4H-SiC (space group P63mc), C on Si's site next to Ga on Si's site, 4H polytype, charge 0, Cs symmetry, atom: the defect's C, with 4 C as neighbours by DFT (r2SCAN) → on-site force constant along the stiffest axis (all other atoms fixed) 23.4 eV/Å², self-force constant along the middle principal axis with the rest of the lattice frozen 19.8 eV/Å², minimum principal value of the onsite force-constant tensor Φ$_{ii}$ (all other atoms clamped) 17.1 eV/Å²
wurtzite gallium nitride (space group P6$_3$mc), F$_{i}$–Sn$_{Ga}$ center, charge 0, Cs symmetry, atom: the defect's F, with 2 Ga, 1 Sn and 6 N as neighbours by DFT (r2SCAN) → on-site force constant along the stiffest axis (all other atoms fixed) 19.7 eV/Å², self-force constant along the middle principal axis with the rest of the lattice frozen 15.0 eV/Å², minimum principal value of the onsite force-constant tensor Φ$_{ii}$ (all other atoms clamped) 11.6 eV/Å²
monoclinic zirconia (space group P2$_1$/c), Y$_{Zr}$–C$_{O}$ center, charge 0, at a 3-fold site of O, C1 symmetry, atom: the defect's C, with 1 O and 2 Zr as neighbours by DFT (r2SCAN) → on-site force constant along the stiffest axis (all other atoms fixed) 27.2 eV/Å², self-force constant along the middle principal axis with the rest of the lattice frozen 13.8 eV/Å², minimum principal value of the onsite force-constant tensor Φ$_{ii}$ (all other atoms clamped) 5.71 eV/Å²
zincblende aluminum arsenide, H$_{i}$–Si$_{Al}$ center, charge 0, C3v symmetry, atom: the defect's Si, with 1 H and 4 As as neighbours by DFT (r2SCAN) → on-site force constant along the stiffest axis (all other atoms fixed) 14.2 eV/Å², self-force constant along the middle principal axis with the rest of the lattice frozen 14.2 eV/Å², minimum principal value of the onsite force-constant tensor Φ$_{ii}$ (all other atoms clamped) 12.5 eV/Å²
BN (space group F-43m), Be on B's site next to C on N's site, charge -1, C3v symmetry, atom: the defect's C, with 3 B and 1 Be as neighbours by DFT (r2SCAN) → on-site force constant along the stiffest axis (all other atoms fixed) 43.4 eV/Å², self-force constant along the middle principal axis with the rest of the lattice frozen 42.5 eV/Å², minimum principal value of the onsite force-constant tensor Φ$_{ii}$ (all other atoms clamped) 28.5 eV/Å²
wurtzite aluminum nitride, point defect N$_{i}$, charge 0, Cs symmetry, atom: the defect's N, with 1 N and 3 Al as neighbours by DFT (r2SCAN) → on-site force constant along the stiffest axis (all other atoms fixed) 40.8 eV/Å², self-force constant along the middle principal axis with the rest of the lattice frozen 25.2 eV/Å², minimum principal value of the onsite force-constant tensor Φ$_{ii}$ (all other atoms clamped) 9.77 eV/Å²
zincblende gallium phosphide (space group F$\bar{4}$3m), H$_{i}$–O$_{P}$ center, charge +2, Cs symmetry, atom: the defect's O, with 1 H and 2 Ga as neighbours by DFT (r2SCAN) → on-site force constant along the stiffest axis (all other atoms fixed) 47.7 eV/Å², self-force constant along the middle principal axis with the rest of the lattice frozen 8.83 eV/Å², minimum principal value of the onsite force-constant tensor Φ$_{ii}$ (all other atoms clamped) 4.48 eV/Å²
diamond cubic Si (space group Fd-3m), Se on Si's site next to interstitial Cl, charge 0, Cs symmetry, atom: the defect's Cl, with 1 Si as neighbours by DFT (r2SCAN) (remark: a nearby empty level may soften the modes too much) → on-site force constant along the stiffest axis (all other atoms fixed) 24.2 eV/Å², self-force constant along the middle principal axis with the rest of the lattice frozen 1.48 eV/Å², minimum principal value of the onsite force-constant tensor Φ$_{ii}$ (all other atoms clamped) 0.60 eV/Å²
MgO (space group Fm-3m), B on Mg's site next to Na on Mg's site, charge -1, Cs symmetry, atom: the defect's Na, with 6 O and 1 B as neighbours by DFT (r2SCAN) → on-site force constant along the stiffest axis (all other atoms fixed) 12.9 eV/Å², self-force constant along the middle principal axis with the rest of the lattice frozen 10.6 eV/Å², minimum principal value of the onsite force-constant tensor Φ$_{ii}$ (all other atoms clamped) 8.62 eV/Å²
alpha-alumina, V$_{Al}$–N$_{O}$ center, charge -1, C1 symmetry, atom: the defect's N, with 1 O and 2 Al as neighbours by DFT (r2SCAN) → on-site force constant along the stiffest axis (all other atoms fixed) 26.4 eV/Å², self-force constant along the middle principal axis with the rest of the lattice frozen 20.8 eV/Å², minimum principal value of the onsite force-constant tensor Φ$_{ii}$ (all other atoms clamped) 10.0 eV/Å²
ZnTe (space group F-43m), Cl on Te's site next to a vacancy of Zn, charge -1, C3v symmetry, atom: the defect's Cl, with 3 Zn as neighbours by DFT (r2SCAN) → on-site force constant along the stiffest axis (all other atoms fixed) 2.41 eV/Å², self-force constant along the middle principal axis with the rest of the lattice frozen 2.35 eV/Å², minimum principal value of the onsite force-constant tensor Φ$_{ii}$ (all other atoms clamped) 1.75 eV/Å²
zincblende indium phosphide (space group F$\bar{4}$3m), point defect P$_{In}$, charge +1, Td symmetry, atom: the defect's P, with 4 P as neighbours by DFT (r2SCAN) (remark: the structure changed as it relaxed; the cell may be too small) → on-site force constant along the stiffest axis (all other atoms fixed) 7.98 eV/Å², self-force constant along the middle principal axis with the rest of the lattice frozen 7.92 eV/Å², minimum principal value of the onsite force-constant tensor Φ$_{ii}$ (all other atoms clamped) 7.86 eV/Å²
C (space group Fd-3m), O on C's site next to Sn on C's site, charge -2, C1 but nearly Cs symmetry, atom: the defect's O, with 1 C and 1 Sn as neighbours by DFT (r2SCAN) → on-site force constant along the stiffest axis (all other atoms fixed) 102.5 eV/Å², self-force constant along the middle principal axis with the rest of the lattice frozen 34.3 eV/Å², minimum principal value of the onsite force-constant tensor Φ$_{ii}$ (all other atoms clamped) 5.92 eV/Å²
cubic gallium arsenide, Li$_{i}$–Zn$_{Ga}$ center, charge 0, C2v symmetry, atom: the defect's Li, with 4 As, 1 Zn and 5 Ga as neighbours by DFT (r2SCAN) → on-site force constant along the stiffest axis (all other atoms fixed) 3.80 eV/Å², self-force constant along the middle principal axis with the rest of the lattice frozen 3.34 eV/Å², minimum principal value of the onsite force-constant tensor Φ$_{ii}$ (all other atoms clamped) 3.05 eV/Å²
HfZrO$_4$ (HZO) (space group Pc), La$_{Hf}$–C$_{O}$ center, polar orthorhombic phase, Hf and Zr in alternate (001) planes, charge +1, at a 4-fold site of O, C1 symmetry, atom: the defect's C, with 2 O, 2 Zr, 1 Hf and 1 La as neighbours by DFT (r2SCAN) → on-site force constant along the stiffest axis (all other atoms fixed) 26.9 eV/Å², self-force constant along the middle principal axis with the rest of the lattice frozen 19.1 eV/Å², minimum principal value of the onsite force-constant tensor Φ$_{ii}$ (all other atoms clamped) 13.3 eV/Å²
HfO$_2$ (hafnium oxide) (space group Pca2$_1$), Si$_{Hf}$–F$_{O}$ center, charge +1, at a 3-fold site of O, C1 symmetry, atom: the defect's Si, with 4 O and 1 Hf as neighbours by DFT (r2SCAN) → on-site force constant along the stiffest axis (all other atoms fixed) 53.4 eV/Å², self-force constant along the middle principal axis with the rest of the lattice frozen 43.6 eV/Å², minimum principal value of the onsite force-constant tensor Φ$_{ii}$ (all other atoms clamped) 27.7 eV/Å²
beta-gallium oxide (space group C2/m), N$_{O}$–Li$_{Ga}$ center, charge +1, at a 3-fold site of O and a 4-fold site of Ga, C1 symmetry, atom: the defect's Li, with 4 O, 1 N and 1 Ga as neighbours by DFT (r2SCAN) → on-site force constant along the stiffest axis (all other atoms fixed) 11.3 eV/Å², self-force constant along the middle principal axis with the rest of the lattice frozen 5.16 eV/Å², minimum principal value of the onsite force-constant tensor Φ$_{ii}$ (all other atoms clamped) 3.49 eV/Å²